The initial uptake of MoO2Cl2 with no inhibitor on clean (110) surface of molybdenum in comparison with amorphous InGaZnO4 bearing 6.9 OH per square nanometer (precursor at 10 Pa) was studied in transition-state theory on optB88-vdW//r2SCAN+rVV10 (no better than guessing on published processes) (remark: r2SCAN+rVV10 missed its lab check on sticking probabilities; first steps on ideal surfaces, not a film's selectivity; one patch of a glass that a learned potential made; the slab has a lower form; this approach missed its lab check on selectivity; uptake on InGaZnO4 may be too high; uptake on Mo(110) may be too high), where its log10 of the uptake selectivity for Mo(110) over InGaZnO4 (ratio of rates) at 250 °C equals 0.0.